DFT results

polar orthorhombic (Pca21) Hf0.5Zr0.5O2 with Sc on 6.25% of the cation sites, compensating vacancies on 1.56% of the O sites and uncompensated vacancies on 3.12% of the O sites, stress-free, one quasi-random Hf15Zr15Sc2O61 cell, uniform polarization reversal with the polar and spacer layers swapping roles / r2SCAN meta-GGA (remark: not checked against measurements) / ΔE between final and initial polarization states, E_final − E_initial, with dopants kept on their original sites: 23.1 meV per formula unit / spontaneous polarisation along c, taken as half the switched charge: 50.9 μC/cm2
polar orthorhombic (Pca21) HfO2 with Sm on 6.25% of the cation sites and compensating vacancies on 1.56% of the O sites, stress-free, one quasi-random Hf30Sm2O63 cell, uniform polarization reversal with the polar and spacer layers swapping roles / DFT-LDA (remark: not checked against measurements) / ΔE between final and initial polarization states, E_final − E_initial, with dopants kept on their original sites: 21.9 meV per formula unit / spontaneous polarisation along c, taken as half the switched charge: 50.9 μC/cm2